* In3As2N [#36]: PBEsol+D3(BJ) (remark: doubtful: it includes the strain energy of another functional's geometry) energy of mixing from InN and InAs in the P63mc structure 46.73 meV/atom